DFT results

CH3OH* → CH2OH* + H* on Ir(111) already carrying 3.9 × 10¹⁴ CO/cm², in-plane cell area 1.03 nm² / harmonic transition-state theory on rev-vdW-DF2 (remark: this method missed its lab check on clean surfaces' barriers; any barrier to entering the layer is left out) / base-10 logarithm of the reaction probability per incident gas molecule at 300 °C, if not blocked by the layer -6.0
HfZrO4 in Pc, N on O's site next to Ta on Hf's site, polar orthorhombic phase, Hf and Zr in alternate (001) planes, charge -1, spin 1/2, on the O site with 2 Hf and 2 Zr at a mean 2.19 Å, about C1 symmetry, nucleus: N with 1 Ta at 2.03 Å, 2 Zr at 2.09 to 2.19 Å and 1 Hf at 2.21 Å, part of the defect, 2.03 Å from the atom with the most spin / r²SCAN on HSE06 geometries (remark: in a test radical the isotropic part was over 25% off the all-electron value) / ¹⁴N isotropic hyperfine coupling constant -1.13 MHz / axial part b of the ¹⁴N hyperfine interaction (A∥ = a_iso + 2b) 0.95 MHz